{"compound": "gas-phase ion-pair formation e⁻ + ZnEt(OSiH3) → Zn(OSiH3)⁻ + C2H5⁺ + e⁻", "method": "PBE0-D3(BJ)//ωB97X-D3(BJ)", "remark": "not checked against measurements", "thermochemical reaction threshold ΔE(0 K) [eV]": 9.02}
{"compound": "gas-phase DI channel e⁻ + RuOBr2 → 2e⁻ + RuOBr⁺ + Br", "method": "PBE0-D3(BJ)//ωB97X-D3(BJ)", "remark": "not checked against measurements; a ground state's spin is unsure", "thermochemical reaction threshold ΔE(0 K) [eV]": 12.10}